Simulation summary

Sc$_{4}$BiSbTe$_{2}$ (P2/m) was studied in r2SCAN+rVV10, where its R(450 nm) equals 37 %, its R(550 nm) equals 36 %, its R(633 nm) equals 34 % and its R(650 nm) equals 34 %.